DFT results

| formula | symmetry | case | functional | remark | result |
|---|---|---|---|---|---|
| NbW | Cmmm, no. 65 | external pressure of 9 GPa | SCAN | - | volume 16.0 Å³/atom |
| CSnZr2 MAX phase | - | - | r2SCAN meta-GGA | - | volume 18.1 Å³/atom |
| NaFe5Ta4O18 | Cm | - | r2SCAN meta-GGA | - | largest spin moment on one atom 4.080 μB |
| Ba2AlTaO6 | P4/mmm | on the lattice of Sr2AlTaO6 | HSE06@PBE | - | computed band gap 2.72 eV |
| CuPt-ordered In0.5Ga0.5As | - | (0001) in-plane biaxial strain of +3.6% | DFT (PBEsol) | without LO-TO splitting | highest zone-center phonon 245 cm-1 |
| MoO9W2 | P-3m1, no. 164 | (0001) plane strained biaxially by +3%, remaining dimensions unchanged | DFT (PBE) | - | mean distance to the nearest neighbour 1.952 Å; shortest distance from W to its first shell of neighbours 1.954 Å; longest distance from W to its first shell of neighbours 1.955 Å |
| Mo3Ru3Co | R3m | +3% biaxial strain in the (0001) plane | DFT (PBEsol) | - | density of states within about 0.2 eV of the Fermi level 1.178 states/eV per atom; spin polarisation near the Fermi level -13.07 %; largest spin moment on one atom 0.917 μB; energy relative to the unstrained cell 39.19 meV/atom; mean in-plane stress, positive in tension 13.96 GPa |
| RuCoNiSi6 | I4mm | - | DFT (PBE) | - | volume 13.7 Å³/atom |
| ordered Sc0.5Al0.5N | Fd-3m, no. 227 | - | SevenNet-0 (machine-learned potential) | - | volume 10.0 Å³/atom |
| Hf2KO6Y | Amm2, no. 38 | constrained to the KLaHf2O6 lattice | DFT (PBEsol) | - | electron effective mass 1.10 m_e |
| In2Te3 | - | nanosheet | r2SCAN meta-GGA | doubtful | density of states within about 0.2 eV of the Fermi level 0.251 states/eV per atom |
| Nb2C | P-3m1 | +0.5% biaxial strain in the (0001) plane | DFT (PBEsol) | - | density of states within about 0.2 eV of the Fermi level 0.493 states/eV per atom; energy relative to the unstrained cell 1.044 meV/atom; mean in-plane stress, positive in tension 2.404 GPa |
| BiSbSnTe4 | R3m, no. 160 | - | DFT-LDA | - | formation energy -0.07 eV/atom |
| ordered InP0.25As0.75 | Pc, no. 7 | - | PBE0 | - | computed smallest direct gap 1.335 eV |
| AuCuO4F2 | - | sheet | HSE06 hybrid DFT | - | computed smallest direct gap 2.137 eV |
| ordered Zr0.5Ti0.5Si | Pmn21, no. 31 | (001) in-plane biaxial strain of +2.4% | PET-OMat-S (machine-learned potential) | - | energy relative to the unstrained cell 16.33 meV/atom; mean in-plane stress, positive in tension 6.376 GPa |
| ordered Mg0.5Zn0.5Te | Pmc21, no. 26 | - | DFT (PBE) | - | formation energy -0.65 eV/atom |
| ScInAl2O6 | R3 | - | HSE06 hybrid DFT | - | computed band gap 5.24 eV |
| NbSSe | P-6m2, no. 187 | - | DFT-LDA | - | volume 19.7 Å³/atom |
| PtSn4 | Ccce, no. 68 | (001) in-plane biaxial strain of -0.75% | MACE-MPA-0 (machine-learned potential) | - | energy relative to the unstrained cell 0.874 meV/atom; mean in-plane stress, positive in tension -0.786 GPa |
| L12 Ag3In | - | - | PET-OMAD-S (machine-learned potential) | - | lowest optical phonon at the zone centre (negative if imaginary) 89.96 cm⁻¹ |
| IrRu | R-3m, no. 166 | - | DFT (PBEsol) | - | density of states within about 0.2 eV of the Fermi level 0.891 states/eV per atom; mean Fermi velocity 7.040 10⁵ m/s |
| CTaTi | R3m, no. 160 | - | DFT (PBE) | - | density of states within about 0.2 eV of the Fermi level 0.695 states/eV per atom; mean Fermi velocity 3.500 10⁵ m/s |
| BiBr6Cs2Li | P4/mmm, no. 123 | constrained to the Cs2LiBiI6 lattice | HSE06@PBE | - | computed band gap 2.01 eV |